VTe4 [P4/nbm, no. 125] / r2SCAN+D3(BJ) / calculated band gap 0.00 eV
Ti3IrO [Cmcm, no. 63] / r2SCAN / lattice constant a 2.991 Å / lattice constant b 10.84 Å / lattice constant c 8.278 Å
Ti3PtO [I4/mcm, no. 140], neutral O vacancy (VO), 40-atom cell / optB88-vdW / density of states within about 0.4 eV of the Fermi level 1.037 states/eV per atom
ZrV6Sn4 [C2/m, no. 12], neutral Sn vacancy (Vac(Sn)) (12-fold site), 33-atom cell, from the pure elements / PBEsol (remark: doubtful: it relaxed to a cell whose proportions differ from the given one's by over 8%) / formation energy 3.54 eV
UOS [P4/nmm, no. 129], As substitutional on S (AsS), 1 in 8 / r2SCAN / net spin moment of the cell 15 μB / largest spin moment on one atom 1.941 μB
Nb3Mo5 [Im-3m, no. 229], neutral Mo-on-Nb antisite defect (MoNb), 32-atom cell, Nb-rich / HSE06 (remark: doubtful: it includes the strain energy of another functional's geometry) / formation energy 0.47 eV
MgHfAl2 [P4/mmm, no. 123], neutral Al vacancy (VAl), 32-atom cell / PBEsol / density of states within about 0.4 eV of the Fermi level 0.348 states/eV per atom
TiNb2Ru3 [P4/mmm], (110) surface, 4.3 Å film / HSE06 / work function 4.42 eV
(001) CoNi2Sn4 surface [C2/m, no. 12], 15.0 Å film / PBEsol / work function 4.18 eV
body-centered tetragonal Pa, substitutional Y impurity (YPa), 1 in 32 / PET-MAD-S 1.6 (machine-learned potential) / substitution energy -0.30 eV
2H-NbSe2, Hf substitutional on Nb (HfNb), 1 in 8 / N12 (remark: doubtful: the cells may differ in a second way, such as a distortion that only some of them made, so their differences needn't come from the stated change) / density of states within about 0.4 eV of the Fermi level 0.669 states/eV per atom
Li2YBiTe4 [P2/m, no. 10] / HSE06 / calculated widest gap near the Fermi level 1.808 eV / calculated gap between filled and empty levels 1.808 eV